Computed values

Q: What does DD-RSH-CAM give for a Ru interstitial defect (Ru_i) in 2H-MoS2 (remark: a lower state may be missing; a charge may not be stable; this method missed its lab check on levels)?
A: The classical energy barrier to non-radiative electron capture by the defect in charge state +1 is 0.80 eV and the luminescence band maximum for radiative capture of an electron by the defect with charge +1 is 0.67 eV.